Relaxed structures from a DFT study of a Ge dangling bond (backed by three Ge) near the interface of Al2O3 on Ge(001)

They can include metastable forms and reference structures, such as a clean host or a free molecule. Learned potentials proposed many of the starting structures, and made any amorphous part.

A reaction's end (Al52ClGe96H4O90, net moment 1 μB), relaxed in HSE06:
243
Lattice="11.3521 0 0 0 11.3521 0 0.9681 0.4424 29.8057" pbc="T T T"
O 8.557 8.748 0.074
Ge 2.046 1.992 0.531
Ge 4.367 4.246 0.515
Ge 4.988 10.617 0.461
Ge 7.477 1.449 0.681
Ge 10.567 4.922 0.737
Ge 1.056 6.577 0.8
Ge 7.457 7.493 0.84
Ge 9.889 9.745 0.858
Ge 3.326 0.368 1.928
Ge 5.964 2.96 1.93
Ge 0.271 3.076 1.918
Ge 3.045 5.774 1.967
Ge 5.816 8.844 1.992
Ge 8.823 5.897 2.116
Ge 0.229 8.509 2.078
Ge 8.757 0.091 2.189
Ge 1.72 10.173 3.235
Ge 4.432 7.304 3.335
Ge 10.247 1.603 3.386
Ge 7.302 4.458 3.382
Ge 4.612 1.647 3.529
Ge 1.714 4.355 3.478
Ge 10.157 7.283 3.631
Ge 7.304 10.055 3.56
Ge 0.314 0.189 4.782
Ge 8.761 3.021 4.788
Ge 5.888 5.907 4.787
Ge 3.044 8.733 4.772
Ge 5.944 0.178 4.943
Ge 3.119 2.999 4.921
Ge 0.269 5.796 4.891
Ge 8.733 8.697 4.989
Ge 1.673 1.575 6.295
Ge 7.373 1.632 6.297
Ge 10.159 4.41 6.274
Ge 4.503 4.495 6.268
Ge 1.647 7.306 6.253
Ge 7.285 7.26 6.315
Ge 4.457 10.104 6.268
Ge 10.2 10.175 6.265
Ge 3.058 0.152 7.711
Ge 8.778 0.211 7.717
Ge 11.579 3.007 7.694
Ge 5.914 3.061 7.68
Ge 8.732 5.835 7.685
Ge 3.072 5.898 7.685
Ge 5.87 8.705 7.705
Ge 11.571 8.718 7.679
Ge 4.482 1.612 9.081
Ge 10.177 1.621 9.149
Ge 1.646 4.459 9.105
Ge 7.312 4.464 9.128
Ge 4.455 7.307 9.133
Ge 10.129 7.293 9.089
Ge 1.621 10.113 9.132
Ge 7.3 10.142 9.112
Ge 5.879 0.223 10.541
Ge 3.05 2.996 10.518
Ge 8.712 3.026 10.526
Ge 5.888 5.904 10.529
Ge 11.576 5.906 10.512
Ge 8.689 8.686 10.524
Ge 11.582 0.195 10.56
Ge 3.027 8.706 10.552
Ge 4.483 4.44 11.891
Ge 10.129 4.474 11.882
Ge 10.101 10.131 11.905
Ge 4.409 10.166 11.946
Ge 1.677 1.572 12.013
Ge 7.283 1.659 11.978
Ge 1.599 7.331 11.999
Ge 7.236 7.332 12.011
Ge 11.51 3.013 13.298
Ge 3.057 5.821 13.3
Ge 8.695 5.841 13.319
Ge 8.686 11.522 13.341
Ge 5.879 3.109 13.405
Ge 5.778 8.808 13.425
Ge 11.549 8.842 13.393
Ge 3.049 11.472 13.529
Ge 10.067 7.356 14.641
Ge 10.181 1.527 14.727
Ge 1.612 4.397 14.684
Ge 4.349 7.283 14.773
Ge 4.617 1.564 14.872
Ge 7.433 4.39 14.872
Ge 7.172 10.287 14.863
Ge 1.407 10.288 15.06
Ge 11.473 5.88 15.913
Ge 6.216 6.2 16.033
Ge 8.527 8.688 16.019
Ge 2.916 2.808 16.067
Ge 8.419 2.456 16.171
Ge 2.528 8.301 16.227
Ge 6.469 0.848 16.379
O 7.345 7.458 16.732
O 1.12 7.08 16.915
Cl 3.866 10.809 16.856
H 10.717 5.091 16.988
Ge 11.707 0.498 17.082
O 1.741 1.944 17.207
O 9.195 9.57 17.362
O 3.465 3.68 17.521
O 6.212 3.28 17.603
O 5.721 5.987 17.745
O 3.213 8.186 17.818
O 8.864 2.601 17.911
H 2.058 10.353 18.049
O 6.423 0.787 18.243
Al 5.013 4.36 18.187
O 6.184 9.353 18.257
O 1.107 10.358 18.255
Al 1.87 3.249 18.601
Al 6.604 7.558 18.586
Al 1.081 6.674 18.693
Al 4.466 9.019 18.654
Al 7.21 2.423 18.795
O 1.896 5.13 18.822
O 11.47 3.197 18.969
Al 8.789 9.36 19.034
O 10.768 6.145 19.326
O 8.225 7.673 19.329
Al 10.005 2.188 19.499
Al 6.163 10.835 19.5
O 5.142 7.712 19.683
O 4.506 4.636 19.808
Al 0.659 9.471 19.785
O 4.353 10.407 19.769
O 1.442 7.915 19.854
O 10.315 9.035 19.859
O 7.848 10.451 19.987
O 8.31 1.638 20.054
Al 11.163 4.56 20.12
O 6.884 3.539 20.16
O 10.71 0.746 20.251
O 2.551 3.024 20.251
Al 2.819 4.903 20.394
Al 9.836 7.321 20.369
O 9.754 3.662 20.666
O 1.492 10.549 20.94
Al 3.255 10.475 21.15
Al 5.669 4.309 21.151
O 1.097 5.041 21.234
Al 8.215 3.118 21.35
O 3.161 6.426 21.261
Al 8.04 11.648 21.344
O 6.214 0.384 21.368
Al 4.664 7.429 21.365
Al 11.693 0.455 21.62
O 5.715 5.982 21.671
O 11.114 7.364 21.749
Al 1.454 6.756 21.768
O 8.794 6.86 21.795
Al 2.784 2.373 21.896
O 3.525 0.673 21.98
O 3.637 8.954 21.993
O 4.615 3.225 22.077
O 6.305 8.27 22.206
O 1.042 1.88 22.344
Al 7.141 6.702 22.323
O 8.57 1.66 22.421
O 7.414 4.295 22.445
O 8.313 10.334 22.711
Al 5.124 0.669 22.773
Al 10.024 7.073 23.08
O 11.231 10.915 23.124
Al 6.803 9.538 23.28
O 2.645 3.225 23.527
O 1.642 6.804 23.488
O 5.271 10.411 23.595
Al 3.932 9.103 23.737
Al 4.37 3.406 23.832
Al 9.719 10.262 23.894
Al 0.941 2.678 24.036
O 7.459 6.398 24.033
Al 8.87 1.835 24.124
O 4.974 1.755 24.194
Al 7.177 4.537 24.169
O 10.386 5.783 24.249
O 9.941 8.476 24.161
O 10.312 2.862 24.327
O 4.494 7.648 24.434
O 5.341 4.757 24.536
Al 1.07 10.903 24.512
O 7.427 2.722 24.605
Al 0.806 5.94 24.646
O 2.666 10.053 24.599
O 9.068 11.595 24.922
O 1.33 1.216 25.044
O 7.122 9.009 24.972
O 0.871 4.241 25.136
Al 9.984 4.348 25.35
Al 4.929 6.334 25.446
Al 7.693 7.366 25.473
O 11.303 10.023 25.563
O 8.207 4.663 25.719
Al 10.754 8.254 25.923
Al 5.251 1.411 25.955
O 12.058 6.979 26.088
O 6.638 11.666 26.146
O 3.762 0.59 26.392
Al 7.355 3.18 26.356
Al 6.475 9.938 26.39
Al 3.27 10.155 26.355
O 6.359 6.82 26.526
O 9.107 7.607 26.457
O 2.773 3.111 26.643
Al 2.164 1.44 26.729
O 3.771 5.879 26.709
Al 8.459 11.67 26.677
O 5.693 2.91 26.759
Al 0.932 3.824 26.925
O 8.518 2.099 27.005
O 10.478 3.991 27.009
O 2.779 8.516 26.955
O 4.893 9.619 26.988
Al 2.149 6.843 27.243
O 1.754 10.977 27.229
O 7.993 9.963 27.358
Al 11.33 10.554 27.4
O 11.989 2.157 27.493
O 10.058 11.725 27.499
Al 3.436 4.366 27.617
O 10.768 8.899 27.647
Al 10.183 2.241 27.766
O 1.761 5.096 27.842
Al 9.047 8.656 27.976
Al 6.397 6.816 28.326
Al 3.872 8.616 28.442
O 6.251 5.195 28.942
O 8.003 7.48 28.924
H 5.506 10.572 28.916
O 2.647 1.364 29.015
O 2.533 7.329 28.96
Al 2.157 11.053 29.003
O 5.241 7.794 29.078
H 10.956 5.089 29.166
O 11.789 10.806 29.293
O 9.659 2.553 29.444
O 3.937 3.799 29.375
O 3.291 9.912 29.477
O 7.283 0.783 29.718

A reaction's end (Al52ClGe96H4O90, net moment 1 μB), relaxed in HSE06:
243
Lattice="11.3521 0 0 0 11.3521 0 0.9681 0.4424 29.8057" pbc="T T T"
O 8.555 8.752 0.094
Ge 2.077 1.982 0.526
Ge 4.394 4.238 0.504
Ge 5.012 10.592 0.464
Ge 7.49 1.429 0.699
Ge 10.593 4.895 0.736
Ge 1.075 6.555 0.813
Ge 7.472 7.475 0.847
Ge 9.903 9.732 0.869
Ge 3.351 0.346 1.921
Ge 5.98 2.944 1.927
Ge 0.299 3.05 1.916
Ge 3.072 5.752 1.965
Ge 5.836 8.82 2.001
Ge 8.848 5.872 2.109
Ge 0.247 8.486 2.077
Ge 8.777 0.07 2.201
Ge 1.752 10.139 3.219
Ge 4.46 7.271 3.335
Ge 10.283 1.572 3.384
Ge 7.333 4.428 3.373
Ge 4.639 1.619 3.525
Ge 1.747 4.324 3.472
Ge 10.183 7.252 3.629
Ge 7.332 10.023 3.565
Ge 0.353 0.143 4.766
Ge 8.793 2.989 4.777
Ge 5.919 5.87 4.777
Ge 3.071 8.699 4.761
Ge 5.973 0.149 4.939
Ge 3.149 2.968 4.916
Ge 0.301 5.763 4.881
Ge 8.762 8.662 4.988
Ge 1.683 7.269 6.242
Ge 1.714 1.522 6.274
Ge 7.413 1.596 6.288
Ge 10.195 4.369 6.26
Ge 4.543 4.458 6.261
Ge 7.315 7.216 6.304
Ge 4.49 10.062 6.252
Ge 10.244 10.131 6.253
Ge 8.831 0.173 7.698
Ge 0.259 2.939 7.658
Ge 5.955 3.021 7.673
Ge 8.764 5.789 7.667
Ge 3.113 5.865 7.671
Ge 0.255 8.668 7.673
Ge 5.901 8.662 7.687
Ge 3.102 11.461 7.697
Ge 1.696 4.377 9.039
Ge 4.546 1.547 9.07
Ge 10.22 1.576 9.146
Ge 7.36 4.416 9.12
Ge 10.169 7.226 9.074
Ge 4.496 7.27 9.131
Ge 1.664 10.07 9.111
Ge 7.357 10.089 9.07
Ge 11.607 5.772 10.44
Ge 5.98 0.175 10.52
Ge 3.103 2.943 10.473
Ge 8.752 2.978 10.527
Ge 5.938 5.859 10.515
Ge 8.721 8.631 10.494
Ge 3.071 8.686 10.541
Ge 11.631 11.495 10.549
Ge 4.545 4.364 11.854
Ge 10.175 4.399 11.898
Ge 1.611 7.216 11.864
Ge 10.093 10.111 11.872
Ge 4.496 10.153 11.918
Ge 1.698 1.574 11.979
Ge 7.355 1.61 12.007
Ge 7.285 7.283 12.004
Ge 3.095 5.763 13.191
Ge 11.473 8.642 13.21
Ge 11.517 2.914 13.343
Ge 8.737 5.781 13.317
Ge 3.202 0.248 13.442
Ge 5.94 3.071 13.421
Ge 5.822 8.75 13.422
Ge 8.768 11.498 13.399
H 2.959 8.734 13.571
Ge 1.98 9.665 14.401
Ge 1.667 4.372 14.593
Ge 4.47 7.091 14.712
Ge 10.081 7.298 14.664
Ge 10.369 1.34 14.891
Ge 7.531 4.312 14.9
Ge 7.2 10.251 14.859
Ge 4.663 1.606 14.967
Ge 11.553 5.822 15.858
Ge 8.553 8.668 16.029
Ge 2.966 2.938 16.093
Ge 6.322 6.111 16.078
Ge 8.543 2.378 16.187
Ge 2.686 8.047 16.166
Ge 6.54 0.824 16.409
O 7.365 7.457 16.738
Ge 1.133 0.263 16.761
O 1.252 6.986 16.854
H 10.835 5.044 16.971
Cl 3.514 11.116 17.026
O 1.709 2.119 17.178
O 9.21 9.53 17.373
O 6.16 3.316 17.583
O 3.448 3.826 17.551
O 3.522 8.186 17.632
O 5.779 6.007 17.788
O 8.864 2.62 17.936
Al 5.016 4.42 18.241
O 11.898 10.914 18.222
O 6.413 0.823 18.255
O 6.185 9.405 18.286
Al 1.825 3.275 18.633
Al 6.604 7.596 18.599
Al 1.036 6.75 18.672
Al 4.487 9.057 18.717
Al 7.172 2.504 18.78
O 1.78 5.155 18.895
Al 8.796 9.376 19.049
O 11.447 3.138 19.092
O 1.431 8.259 19.346
O 10.788 6.193 19.398
O 8.217 7.699 19.362
Al 11.917 9.735 19.526
Al 9.944 2.216 19.604
Al 6.188 10.897 19.569
O 5.144 7.741 19.721
O 4.469 4.74 19.845
O 4.363 10.451 19.792
O 10.299 9.084 19.925
O 7.894 10.523 19.96
O 8.215 1.755 20.066
O 6.837 3.672 20.128
O 2.565 3.049 20.249
Al 11.164 4.577 20.17
Al 2.782 4.933 20.405
Al 9.869 7.386 20.415
O 10.375 0.746 20.566
O 9.705 3.738 20.704
O 1.446 10.674 20.822
Al 3.194 10.527 21.115
Al 5.641 4.398 21.187
O 3.039 6.537 21.199
Al 8.198 0.356 21.306
O 1.094 4.954 21.347
O 6.267 0.385 21.367
Al 8.143 3.193 21.352
Al 4.61 7.497 21.384
Al 11.655 0.455 21.673
O 5.637 6.061 21.758
O 8.817 6.921 21.832
O 11.206 7.334 21.815
Al 2.768 2.396 21.904
O 3.53 0.705 21.974
Al 1.453 6.585 22.004
O 3.612 9.021 22.002
O 4.591 3.284 22.081
O 6.328 8.343 22.201
Al 7.128 6.764 22.332
O 8.492 1.752 22.439
O 1.032 1.891 22.356
O 7.338 4.368 22.444
Al 5.147 0.7 22.743
O 8.381 10.379 22.708
Al 10.037 7.087 23.12
O 11.279 10.9 23.172
Al 6.847 9.616 23.257
O 2.634 3.235 23.547
O 5.301 10.463 23.602
O 1.775 6.659 23.663
Al 3.972 9.174 23.736
Al 4.36 3.434 23.84
Al 9.746 10.284 23.922
O 7.468 6.434 24.041
Al 8.844 1.867 24.128
Al 0.935 2.681 24.059
O 4.98 1.785 24.18
Al 7.157 4.583 24.19
O 9.971 8.492 24.189
O 10.296 2.876 24.348
O 10.396 5.794 24.294
O 4.512 7.703 24.423
O 7.414 2.773 24.625
O 5.324 4.793 24.551
O 2.685 10.07 24.622
Al 1.091 10.913 24.556
Al 12.14 5.91 24.774
O 9.072 11.629 24.932
O 7.144 9.06 24.959
O 1.33 1.23 25.076
O 0.851 4.212 25.196
Al 9.968 4.344 25.39
Al 4.913 6.38 25.441
Al 7.687 7.414 25.474
O 11.308 10.041 25.599
O 8.198 4.697 25.749
Al 5.246 1.435 25.942
Al 10.748 8.278 25.962
O 6.639 11.699 26.147
O 12.037 6.994 26.166
O 3.77 0.601 26.396
Al 7.341 3.212 26.379
Al 6.48 9.97 26.382
Al 3.286 10.163 26.372
O 6.35 6.864 26.522
O 9.096 7.642 26.471
O 2.773 3.113 26.665
O 3.773 5.898 26.714
Al 8.456 11.699 26.685
Al 2.173 1.445 26.759
O 5.672 2.937 26.764
O 8.506 2.126 27.029
Al 0.936 3.814 26.977
O 2.794 8.524 26.974
O 4.909 9.633 26.998
O 10.474 3.995 27.051
O 1.763 10.98 27.245
Al 2.162 6.852 27.274
O 7.986 9.992 27.367
Al 11.329 10.577 27.426
O 11.991 2.153 27.538
O 10.051 11.744 27.516
Al 3.462 4.371 27.612
O 10.757 8.927 27.678
Al 10.178 2.25 27.793
O 1.781 5.098 27.864
Al 9.035 8.685 27.993
Al 6.403 6.828 28.322
Al 3.885 8.623 28.461
O 6.263 5.199 28.924
O 8.006 7.489 28.929
H 5.536 10.543 28.919
O 2.674 1.359 29.007
O 2.548 7.336 28.98
Al 2.167 11.053 29.016
O 5.249 7.795 29.094
H 10.979 5.064 29.168
O 11.798 10.819 29.311
O 3.962 3.793 29.374
O 9.668 2.552 29.474
O 3.303 9.917 29.496
O 7.307 0.76 29.725

A reaction's end (Al52ClGe96H3O90), relaxed in HSE06:
242
Lattice="11.3521 0 0 0 11.3521 0 0.9681 0.4424 29.8057" pbc="T T T"
O 8.537 8.747 0.086
Ge 5.004 10.575 0.436
Ge 2.055 1.965 0.533
Ge 4.387 4.242 0.493
Ge 7.467 1.434 0.676
Ge 10.594 4.892 0.739
Ge 1.075 6.557 0.814
Ge 7.467 7.46 0.824
Ge 9.88 9.717 0.868
Ge 3.345 0.328 1.903
Ge 5.971 2.949 1.916
Ge 0.299 3.052 1.929
Ge 3.073 5.754 1.963
Ge 5.833 8.809 1.979
Ge 8.843 5.869 2.102
Ge 0.238 8.488 2.076
Ge 8.774 0.082 2.177
Ge 1.748 10.139 3.224
Ge 4.463 7.273 3.335
Ge 10.276 1.573 3.388
Ge 7.33 4.426 3.369
Ge 4.63 1.617 3.5
Ge 1.753 4.327 3.472
Ge 7.331 10.024 3.535
Ge 10.18 7.248 3.621
Ge 0.353 0.153 4.778
Ge 8.79 2.994 4.781
Ge 5.926 5.872 4.781
Ge 3.076 8.702 4.763
Ge 5.974 0.153 4.903
Ge 3.156 2.964 4.907
Ge 0.305 5.766 4.87
Ge 8.763 8.669 4.969
Ge 1.684 7.265 6.237
Ge 4.507 10.082 6.237
Ge 1.723 1.542 6.285
Ge 7.402 1.585 6.272
Ge 4.548 4.449 6.257
Ge 10.203 4.382 6.252
Ge 7.333 7.224 6.3
Ge 10.241 10.127 6.252
Ge 3.121 0.119 7.694
Ge 8.825 0.176 7.687
Ge 0.27 2.976 7.666
Ge 5.959 3.009 7.668
Ge 8.793 5.805 7.672
Ge 3.113 5.854 7.661
Ge 0.259 8.664 7.669
Ge 5.927 8.689 7.667
Ge 4.539 1.565 9.096
Ge 10.223 1.586 9.109
Ge 1.686 4.418 9.085
Ge 7.391 4.396 9.089
Ge 10.191 7.239 9.112
Ge 4.512 7.285 9.067
Ge 1.675 10.073 9.085
Ge 7.377 10.093 9.092
Ge 5.966 5.872 10.413
Ge 5.989 0.18 10.531
Ge 3.06 2.945 10.504
Ge 8.799 2.987 10.519
Ge 11.631 5.834 10.541
Ge 3.075 8.659 10.491
Ge 8.77 8.662 10.539
Ge 11.633 11.506 10.494
Ge 4.526 4.457 11.747
Ge 7.318 7.221 11.941
Ge 4.487 10.098 11.858
Ge 10.207 10.129 11.909
Ge 1.636 1.531 12
Ge 7.424 1.589 11.987
Ge 10.231 4.364 11.951
Ge 1.675 7.298 11.976
Ge 5.953 3.156 13.194
Ge 3.135 5.773 13.234
Ge 8.8 5.798 13.315
Ge 5.818 8.655 13.286
Ge 11.635 8.807 13.384
Ge 3.112 11.453 13.368
Ge 8.89 11.522 13.43
Ge 11.507 2.871 13.471
Ge 4.633 1.633 14.531
Ge 1.766 4.318 14.64
Ge 7.304 10.05 14.605
Ge 4.435 7.187 14.735
Ge 10.164 7.331 14.662
Ge 7.43 4.336 14.773
Ge 1.693 10.168 14.975
Ge 10.089 1.592 15.175
Ge 6.348 0.548 15.836
Ge 11.692 5.867 15.816
Ge 6.241 6.071 15.995
Ge 8.544 8.575 16.044
Ge 3.115 2.811 16.088
Ge 2.753 8.274 16.197
Ge 7.917 2.494 16.433
Ge 0.589 0.452 16.583
O 7.473 7.225 16.656
O 1.412 7.035 16.798
H 10.962 5.16 16.973
Cl 4.589 11.219 17.039
O 1.768 1.934 17.066
O 6.403 3.135 17.401
O 9.126 9.486 17.38
O 3.606 3.542 17.632
O 5.799 5.841 17.724
O 3.565 8.591 17.654
O 8.725 2.344 18.079
O 11.739 11.005 18.095
O 6.53 9.13 18.187
Al 5.271 4.223 18.411
Al 1.861 3.154 18.573
Al 0.99 6.746 18.585
Al 6.633 7.333 18.569
Al 4.827 9.159 18.673
O 1.71 5.086 18.797
Al 7.08 2.411 19.022
O 11.431 3.056 18.991
Al 8.368 9.354 18.99
O 5.84 1.266 19.25
O 1.221 8.311 19.193
O 10.761 6.182 19.334
O 8.186 7.552 19.38
Al 11.696 9.781 19.393
Al 9.896 2.216 19.566
O 5.175 7.692 19.637
O 6.624 3.956 19.742
O 4.386 4.768 19.836
O 10.067 9.164 19.849
O 4.483 10.357 19.945
Al 11.221 4.57 20.044
O 7.732 10.639 20.058
O 2.513 3.01 20.224
Al 6.047 11.266 20.226
Al 2.728 4.932 20.326
Al 9.81 7.426 20.331
O 8.152 1.885 20.368
O 10.294 0.685 20.567
O 9.804 3.724 20.711
O 1.383 10.68 20.704
Al 5.641 4.418 21.149
O 2.981 6.581 21.077
Al 3.123 10.456 21.099
O 1.092 4.968 21.274
Al 4.564 7.493 21.284
Al 8.571 11.645 21.359
Al 8.445 3.104 21.638
Al 11.651 0.427 21.664
O 5.666 6.104 21.735
O 11.181 7.362 21.721
O 8.791 6.97 21.825
Al 2.752 2.383 21.871
Al 1.42 6.615 21.919
O 3.474 0.641 22.015
O 3.534 8.978 22.027
O 6.283 11.492 22.004
O 4.592 3.282 22.068
O 6.259 8.488 22.15
O 0.997 1.882 22.329
O 7.292 4.202 22.347
Al 7.092 6.959 22.3
O 8.841 1.647 22.59
O 8.521 10.321 22.686
Al 4.926 0.582 23.067
Al 10.055 7.091 23.058
Al 6.78 9.856 23.123
O 11.298 10.877 23.166
O 2.602 3.237 23.499
O 1.723 6.69 23.584
Al 4.323 3.441 23.814
Al 3.877 9.054 23.778
O 5.131 10.366 23.886
O 7.414 6.422 23.968
Al 9.783 10.234 23.972
Al 0.925 2.68 24.052
Al 7.129 4.57 24.104
O 10.398 5.773 24.235
O 10.027 8.443 24.183
O 4.847 1.81 24.319
Al 8.89 1.817 24.302
O 10.317 2.881 24.429
O 4.443 7.584 24.414
O 5.322 4.754 24.537
O 7.392 2.744 24.563
Al 1.068 10.901 24.572
Al 12.142 5.913 24.724
O 2.609 10.01 24.652
O 7.152 9.102 24.85
O 9.051 11.545 24.999
O 1.337 1.223 25.06
O 0.892 4.228 25.182
Al 9.951 4.383 25.389
Al 7.653 7.452 25.383
Al 4.915 6.322 25.451
O 11.237 10.053 25.592
O 8.174 4.689 25.672
Al 10.732 8.244 25.941
Al 5.194 1.451 26.061
O 12.037 6.975 26.139
O 6.598 11.713 26.182
Al 7.324 3.214 26.315
Al 6.431 9.96 26.276
O 9.059 7.624 26.414
Al 3.26 10.142 26.374
O 3.734 0.576 26.475
O 6.352 6.868 26.482
O 2.768 3.091 26.687
O 3.779 5.868 26.734
Al 8.414 11.653 26.726
Al 2.132 1.433 26.764
O 5.692 2.949 26.825
O 8.542 2.122 26.882
Al 0.918 3.828 26.958
O 10.463 4.043 27.047
O 2.77 8.505 26.977
O 4.89 9.599 26.968
O 1.704 10.966 27.232
Al 2.154 6.833 27.273
O 7.925 9.947 27.329
Al 11.275 10.558 27.437
O 11.942 2.156 27.489
Al 3.446 4.354 27.635
O 9.993 11.725 27.587
O 10.718 8.894 27.657
Al 10.149 2.261 27.76
O 1.769 5.089 27.87
Al 8.99 8.652 27.94
Al 6.397 6.822 28.288
Al 3.889 8.612 28.442
O 6.238 5.197 28.901
O 8.006 7.459 28.908
H 5.536 10.529 28.887
O 2.596 1.356 29.018
O 2.555 7.318 28.98
Al 2.141 11.034 28.997
O 5.256 7.792 29.079
H 10.98 5.05 29.173
O 11.78 10.777 29.304
O 9.587 2.594 29.413
O 3.949 3.775 29.386
O 3.301 9.917 29.464
O 7.293 0.757 29.699
